Simulation summary

We ran DD-PBE0 on HSE06 geometries on the Mg_Hf–Li_i center in m-HfO2 (charge 0, spin 1/2, about C1 symmetry, nucleus: Hf with 7 O at 2.08 to 2.25 Å, 2.25 Å from the atom with the most spin) (remark: this charge is never the stable one; the isotropic part lacks core polarization) and found that its A_iso(¹⁷⁷Hf) is -14.0 MHz and its ¹⁷⁷Hf anisotropic hyperfine parameter b (A∥ = a + 2b) is -0.67 MHz.